DFT results

Crystal; Space group; Method; E_f [eV atom⁻¹]
HfPtO4; I4_1md; r²SCAN; -2.14